Computed values

## cubic CdCo2Ge (#225)
PET-OMat-S (machine-learned potential) results
lowest zone-center optical phonon frequency (negative if imaginary): 154.1 cm⁻¹

## rhombohedral CVZr (#160)
SevenNet-l3i5 (machine-learned potential) results
lowest zone-center optical phonon frequency (negative if imaginary): 179.4 cm⁻¹

## B1 CNb, +1.6% equibiaxial strain in (111), other strain components zero
MEAM (force field) results
lowest zone-center optical phonon frequency (negative if imaginary): 515.6 cm⁻¹

## hexagonal AlCRuW (#187)
DFT (PBEsol) results
lowest zone-center optical phonon frequency (negative if imaginary): 44.49 cm⁻¹